Calculated properties

Ba1 Cu1 Sn1 Zn1 (space group R3m, rhombohedral) by r²SCAN => energy of formation -0.29 eV per atom
Al4 As1 Bi1 Sb2 (space group R3m, rhombohedral) by r2SCAN+D3(BJ) => energy of formation -0.20 eV per atom
Cu8 Nb1 Ta1 Ti2 (space group C2/m, monoclinic) by PET-OMat-S (machine-learned potential) => energy of formation -0.06 eV per atom
Ir3 Re1 (space group P63/mmc, hexagonal) by MACE-MPA-0 (machine-learned potential) => energy of formation -0.16 eV per atom
Co1 Ti2 (space group I4/mcm, tetragonal) by HSE06 => energy of formation -0.06 eV per atom
La2 Mg1 O6 Si1 (space group I4/m, tetragonal) by r2SCAN+D3(BJ)-ATM (remark: doubtful: it includes the strain energy of another functional's geometry) => energy of formation -3.49 eV per atom
ordered Sn0.25Si0.5Ge0.25 (space group Cm, monoclinic) by r²SCAN => energy of formation 0.10 eV per atom
ordered Sn0.8Ge0.2S (space group I4, tetragonal) by HSE06 => energy of formation -0.31 eV per atom
Mg4 O6 Sn1 Zn1 (space group C2/m, monoclinic) by PBEsol => energy of formation -2.10 eV per atom
LaYV2O8 (space group I-4m2) by AM05 => energy of formation -3.09 eV per atom
Nb1 Ta2 W3 (space group P-3m1, trigonal) by r²SCAN => energy of formation -0.06 eV per atom
Li2HgSiSe3Te (space group Cm) by WC (remark: doubtful: it includes the strain energy of another functional's geometry) => energy of formation -0.63 eV per atom
Hf2 Se7 Te1 Zr2 (space group Pm, monoclinic) by PET-OMAD-S (machine-learned potential) (remark: doubtful: it includes the strain energy of another functional's geometry) => energy of formation -1.27 eV per atom
Al4N3As (space group R-3m) by r2SCAN+rVV10 => energy of formation -0.85 eV per atom
Sc2GeSe4 (space group Fd-3m) by PBEsol => energy of formation -1.23 eV per atom
CaRuGa2 (space group P4/mmm) by r²SCAN => energy of formation -0.40 eV per atom